Simulation summary

vanadium nickel phosphide (VNiP) in P-62m, No. 189, neutral vanadium-on-phosphorus antisite defect (9-fold site), 27-atom cell, from the pure elements
functional: r2SCAN
formation energy E_f: 3.33 eV

L21 YCu2In
functional: PBEsol
DOS within ~0.2 eV of EF: 0.349 states/eV per atom
average Fermi velocity: 6.854 10⁵ m/s

ruthenium boride (RuB) in Immm, No. 71, (010) surface plane, 4.9 Å film
functional: vdW-DF3-opt2
work function Φ: 5.72 eV

hafnium tantalum carbide (HfTa3C4) in Cmmm, No. 65, neutral tantalum vacancy (site 2 of 2), 32-atom cell
functional: r2SCAN
mean outward relaxation of the nearest neighbours around the defect: 0.052 angstrom
maximum change in position of a host atom: 0.097 angstrom

vanadium iridium cobalt silicide (V2IrCoSi2) in Pm, No. 6, neutral vanadium vacancy (site 4 of 8), 48-atom cell, from the pure elements
functional: N12
remark: doubtful: it includes the strain energy of another functional's geometry
formation energy E_f: 3.14 eV

intermetallic Ba2In in Pnma, No. 62
functional: LDA
DOS within ~0.4 eV of EF: 1.133 states/eV per atom

hafnium zirconium titanium nitride (HfZr4TiN6) in P3m1, No. 156, tin on the zirconium site (site 1 of 4), 1 in 16
functional: HISS
DOS within ~0.4 eV of EF: 0.276 states/eV per atom

In4Ga2As3Sb3 in P3m1, No. 156
functional: r2SCAN
calculated highest occupied to lowest unoccupied eigenvalue gap: 0.000 eV

B2PAs (110) in I-42d, No. 122, 9.8 Å film
functional: PBEsol+D3(BJ)
ionization potential (IP): 5.24 eV

gallium oxide (GaO) in Immm, No. 71, (010) surface plane, 7.9 Å film
functional: HISS
ionization potential (IP): 6.24 eV

rhombohedral Ni3C, zinc on the nickel site, 1 in 24
functional: PBEsol
DOS within ~0.4 eV of EF: 0.584 states/eV per atom

orthorhombic perovskite BaTiO3, neutral titanium-on-barium antisite defect, 30-atom cell
functional: PBEsol
remark: doubtful: the moment doesn't fit the electron count, so bands are partly filled on this k-mesh
total spin moment per cell: 1.123 μB
maximum local spin moment: 0.342 μB

Ga2Al2PAs3 in Pmm2, No. 25, neutral hydrogen interstitial defect, 32-atom cell
functional: r2SCAN
maximum change in position of a host atom: 0.539 angstrom

Ga6P3As2Sb in Pm, No. 6, neutral arsenic vacancy (site 2 of 2), 24-atom cell
functional: PBEsol
remark: doubtful
total spin moment per cell: 0.439 μB
maximum local spin moment: 0.036 μB

lithium tantalum niobium oxide (Li2TaNbO6) in P4mm, No. 99, molybdenum on the niobium site, 1 in 4
functional: r2SCAN
unit cell dimension a: 5.519 angstrom
lattice parameter c: 4.065 angstrom
⟨d⟩ from the doped site to its 5 NNs: 1.923 angstrom
relative change in volume per atom: -0.390 %

Cd2GeAs4 in Pnma, No. 62, manganese on the germanium site, 1 in 4
functional: optB88-vdW
remark: doubtful: the moment doesn't fit the electron count, so bands are partly filled on this k-mesh
total spin moment per cell: 3.402 μB
maximum local spin moment: 3.691 μB

silver aluminum sulfide (AgAlS2) in P3m1, No. 156, antimony on the aluminum site, 1 in 9
functional: HSE06
calculated largest energy gap near the Fermi level: 1.820 eV
calculated highest occupied to lowest unoccupied eigenvalue gap: 1.820 eV
experiment: undoped AgAlS2 (chalcopyrite, I-42d): band gap 3.13 eV

molybdenum iridium nickel germanide (Mo2IrNiGe2) in P-4m2, No. 115, (001) surface plane, 6.3 Å film
functional: r²SCAN+rVV10
DOS within ~0.2 eV of EF: 0.592 states/eV per atom
spin polarization around the Fermi energy: 34.76 %
maximum local spin moment: 0.959 μB

Ba5Ca in Amm2
functional: BEEF-vdW
remark: doubtful: it includes the strain energy of another functional's geometry
ΔHf: 0.03 eV/atom

titanium molybdenum nitride (Ti3MoN4) in C2/m, No. 12
functional: PBEsol
atomic volume: 9.4 Å^3/atom

lanthanum manganese platinum arsenide (La2MnPt3As4) in P-4m2, No. 115
functional: PBEsol+DMFT
remark: not the ground state
maximum long-time d-shell magnetic moment in the paramagnetic phase: 3.357 μB
highest instantaneous on-site magnetic moment of the d electrons: 3.529 μB

intermetallic Sc2Cu2In (101) in P4/mbm, No. 127, 12.3 Å film
functional: HISS
DOS within ~0.2 eV of EF: 0.533 states/eV per atom

K2VBr6, (111) film, about 12 Å thick (on the ordered crystal's own axes), with Rb for the outermost K
functional: r2SCAN
remark: doubtful: differences from other cells or methods may come from unequal k-meshes, smearings or other settings
calculated electronic band gap: 0.00 eV

Pt2Pd6AsP in Cm
functional: PET-MAD-S 1.6 (machine-learned potential)
polycrystalline shear modulus in the Voigt-Reuss-Hill approximation: 46.84 GPa
polycrystalline Young's modulus (Hill): 128.1 GPa
frequency of the highest optical mode at Γ in the computed cell: 291.2 cm^-1
energy relative to the composition-weighted average of PtPd3P and PtPd3As in their C2/m forms: 3.795 meV/atom
Voigt-Reuss-Hill Poisson ratio ν_VRH: 0.367
vL (polycrystal): 4.304 km/s

MgCuAs in P63mc, (10-10) surface, 10.6 Å film
functional: r²SCAN+rVV10
surface energy γ: 1.32 J/m^2

super-Cmcm InSb, calcium on the indium site (site 2 of 2), 8.33% Ca
functional: PBEsol
unit cell dimension a: 5.993 angstrom
cell length b: 6.259 angstrom
lattice parameter c: 17.51 angstrom
⟨d⟩ from the doped site to its 8 NNs: 3.213 angstrom
relative change in volume per atom: 1.451 %

In5GaAs2Sb4 in P1, No. 1, neutral gallium-on-antimony antisite defect (site 4 of 4), 36-atom cell
functional: PBEsol
calculated highest occupied to lowest unoccupied eigenvalue gap: 0.000 eV

ScV2B6 in P6/mmm, Mn substituting for V, 1 in 12
functional: PBEsol
substitution energy: 1.72 eV

2H-CuAlO2 (10-10), 7.4 Å film
functional: BEEF-vdW
conduction band minimum below the vacuum level: 3.61 eV

La3Rh9B2Sb in P-3m1, No. 164, fluorine on the boron site, 1 in 4
functional: r²SCAN+SOC
DOS within ~0.4 eV of EF: 0.688 states/eV per atom

K2Pb2AsSb (11-20) in P3m1, No. 156, 8.8 Å film
functional: r2SCAN
calculated electronic band gap: 0.38 eV

intermetallic Ti5Cu in Cmmm, No. 65
functional: HSE03
DOS within ~0.4 eV of EF: 1.093 states/eV per atom